crystal; space group; system; functional; vibrational energy ħω of O in the fixed host (lowest of three modes) [meV]; vibrational energy ħω of O in the fixed host (middle of three modes) [meV]; vibrational energy ħω of O in the fixed host (highest of three modes) [meV]
CoSi; P213; interstitial O, most stable site, O next to 2 Si and 2 Co; DFT (r2SCAN); 66; 81; 84